Co4ZrNbGe4 [Cmmm] / DFT-r2SCAN / E_form -0.3 eV per atom